Calculated properties

Formula & Symmetry & System & Method & Remark & Result \\
\hline
wurtzite aluminum nitride & P6$_3$mc, no. 186 & complex formed by zirconium incorporated on the aluminum sublattice and a nitrogen vacancy (ZrAl–VN), charge -2, atom: Al with 3 N at 1.97 to 1.98 Å, 1.8 Å from the defect & HSE06 ΔSCF on r²SCAN geometries & such values missed their lab check, which had only other elements & Al 2p binding energy shift with respect to the pristine bulk -2.01 eV \\
overlayer of Al$_2$O$_3$ on (001)-oriented In$_{0.5}$Ga$_{0.5}$As terminated by cations & - & Al atom (bonded to 4 O at 1.69 to 1.97 Å; 2.8 Å from the defect's centre; 3.4 Å into the amorphous Al2O3 from the interface) at an O vacancy (charge +2; 0.8 Å into the amorphous Al2O3 from the interface) in a stack & HSE06 ΔSCF & atoms' shifts narrowly missed their lab check; one small model of the interface; the alloy is an ordered stand-in; atoms move off their sites; the frozen core made Al's shifts 12% off in test molecules & ΔBE(Al 2p) vs. the interior mean of defect-free amorphous Al$_2$O$_3$ 0.86 eV \\